Computed values

PBE gives WMoRh$_3$Al$_7$ [No. 149] a calculated band gap E$_g$ of 0.00 eV.
PBE gives Ag$_5$CuSn$_2$ [No. 25] (biaxially strained by -3% in the (001) plane) a DOS within ~0.2 eV of E$_F$ of 0.270 states/eV per atom.
PET-OMAD-S (machine-learned potential) gives TaRe [No. 129] a heat of formation of -0.15 eV per atom.
PBEsol gives RuCo$_2$Cu [No. 44] ([010] axis strained by -4.5%, remaining dimensions unchanged) an average nearest-neighbor distance of 2.435 angstrom, a d$_{min}$(Co–first shell) of 2.435 angstrom and a distance from Co to its farthest first-shell neighbor of 2.548 angstrom.
r2SCAN predicts that Cu3Au-type TiPt$_3$ has a calculated band gap E$_g$ of 0.00 eV.
rev-vdW-DF2 gives an ultrathin sheet of SbTaC$_2$ (remark: doubtful) an ionization potential (IP) of 6.33 eV.
PBE predicts that HfFe$_6$Si$_6$ [No. 191] (remark: not the ground state) has a DOS within ~0.4 eV of E$_F$ of 0.832 states/eV per atom, a spin polarization near E$_F$ of -42.34 % and a highest spin magnetic moment among all atomic sites of 1.264 μ_B.
WC predicts that CdInAlO$_4$ [No. 160] (remark: doubtful: it includes the strain energy of another functional's geometry) has a heat of formation of -1.92 eV per atom.
PBE gives ordered W$_{0.5}$Mo$_{0.5}$N [No. 164] (uniaxial [0001] strain of -1.5%) a cell volume per atom of 10.0 Å^3/atom.
PBEsol gives layered LiNiO2 [R-3m] a Fermi velocity averaged over the Fermi surface of 1.603 10⁵ m/s, a spin polarization near E$_F$ of 99.90 % and a highest spin magnetic moment among all atomic sites of 0.746 μ_B.
TPSS gives PbSnSe$_2$ [No. 123] a cell volume per atom of 28.7 Å^3/atom.
rev-vdW-DF2 gives Ga3B3N5As [P3m1] a cell volume per atom of 10.1 Å^3/atom.